DFT results

Within HSEsol, SnIn2MgO6 in R3, rhombohedral is found to have a computed direct band gap of 3.76 eV, a volumetric mass density of 6.67 g/cm3 and a signed distance to the hull of all other phases (positive above) of 24 meV per atom.